{"formula": "MnCrV4O12", "sg": "P1", "xc": "r2SCAN+U", "energy above hull (E_hull) [meV per atom]": 46, "density ρ [g/cc]": 3.45}